Simulation summary

Compound & Case & Functional & Remark & Result \\
\hline
Si0.5Ge0.5(100)-(2×1), with one H on each dimer atom, then modified (added HF: 3.3 per nm²) & recoil ejection of GeH2 from the surface, kick along the outward normal to the group GeH2 as a whole, which has 2 Ge-Si bonds to the surface and whose Ge lies 3.16 Å below the highest atom, 1.22 nm² cell at 0 K & PBEsol on r²SCAN geometries & not checked against measurements & frozen-atom removal energy (to take neutral GeH2 far away with every atom frozen) 4.58 eV \\
initially bare Si(100), with buckled dimers (p(2×2)), then modified (added HF: 5.1 per nm²) & recoil ejection of H from the surface, kick along the outward normal to the H atom, which has 1 H-Si bond to the surface and is outermost, 1.18 nm² cell at 0 K & PBEsol on r²SCAN geometries & the same calculation in r2SCAN missed its lab check on differences between elements' cohesive energies & frozen-atom removal energy (to take neutral H far away with every atom frozen) 3.51 eV \\
α-cristobalite SiO2(101) with 4.9 Si-CH3 per nm² & recoil ejection of O from the surface, kick along the outward normal to the O atom, which has 2 O-Si bonds to the surface and lies 2.45 Å below the highest atom, 1.63 nm² cell at 0 K & RPBE on r²SCAN geometries & not checked against measurements & frozen-atom removal energy (to take neutral O far away with every atom frozen) 8.77 eV \\
β-Si3N4(0001) with 6.0 Cl and 6.0 NH per nm² & recoil ejection of NH from the surface, kick along the outward normal to the group NH as a whole, which has 2 N-Si bonds to the surface and whose N lies 1.88 Å below the highest atom, 1.50 nm² cell at 0 K & r2SCAN meta-GGA & not checked against measurements & frozen-atom removal energy (to take neutral NH far away with every atom frozen) 7.39 eV \\